{"compound": "intermediate in the addition reaction MoO2Br2 + BH3 → MoH(O)(BH2O)Br2 in the gas phase", "system": "singlet, with both the reactant and the product bonds", "method": "ωB97M-V//ωB97X-D3(BJ)", "remark": "not checked against measurements", "enthalpy at 298 K relative to the separated reactants [kJ/mol]": -74.2}
{"compound": "the reactant complex of the gas-phase protolysis MoO2F2 + HCOOH → MoO2(HCOO)F + HF", "system": "singlet", "method": "r²SCAN-D4//ωB97X-D3(BJ)", "remark": "not checked against measurements", "enthalpy at 298 K relative to the separated reactants [kJ/mol]": -67.6}